HISS+SOC gives intermetallic Y₄Pt₃Ga in Pmm2 ((001) in-plane biaxial strain of -1%) a calculated bandgap energy of 0.00 eV. AM05 predicts that AuSbO₂ in R3̄m has a DOS within ~0.2 eV of EF of 0.865 states/eV per atom and a ⟨vF⟩ of 3.471 10⁵ m/s.